Calculated properties

With HSE06, we obtain for ScZrP2 [P4/mmm] a near-Fermi-level density of states (DOS, window half-width ≈ 0.2 eV) of 0.275 states/eV per atom, a mean Fermi velocity ⟨vF⟩ of 8.610 10⁵ m/s, a G_Hill of 83.67 GPa, an E_VRH of 206.0 GPa, a C11 of 227.9 GPa and a C12 of 113.1 GPa. With r2SCAN, we obtain for AlTlNAs [No. 160] a near-Fermi-level density of states (DOS, window half-width ≈ 0.2 eV) of 0.234 states/eV per atom, a G_Hill of 15.60 GPa, an E_VRH of 42.88 GPa, a C11 of 108.0 GPa, a C12 of 64.58 GPa and a C13 of 23.18 GPa. Calculations on AlGaNAs [No. 160] (+1.2% [0001]/[11-20] shear strain) with r2SCAN yield a near-Fermi-level density of states (DOS, window half-width ≈ 0.2 eV) of 0.100 states/eV per atom, a direction-averaged Drude plasma frequency of 1.809 eV, a product of resistivity and electron mean free path, averaged over directions of 69.74 10⁻¹⁶ Ω m², an elastic strain energy of 0.356 meV/atom and a τ of 0.590 GPa. Calculations on δ′-Ti2N ((001) plane strained biaxially by -1%) with rSCAN yield a near-Fermi-level density of states (DOS, window half-width ≈ 0.2 eV) of 0.401 states/eV per atom.